* Sc3B5N8 (space group Pmm2), using the Al3B5N8 cell parameters: rev-vdW-DF2 ⟨d_NN⟩ 1.499 Å, avg. NN distance at the Sc site (3 neighbors) 1.841 Å
* PdCo (space group P3m1), +1.5% axial strain along [1-100] at fixed cross-section: MACE-MPA-0 (machine-learned potential) strain energy 2.448 meV atom⁻¹, tension-positive uniaxial stress 3.812 GPa